First-principles data

## cubic copper (Cu) (Fm3̄m, No. 225), substitutional-interstitial Si-H pair (Si on the Cu site), supercell of 108 sites, pair distance 2.19 Å, 4 shared host neighbours, H with 5 neighbouring Cu
PBEsol on rescaled r²SCAN geometries results
remark: not checked against measurements
binding energy (positive for attraction): -0.342 eV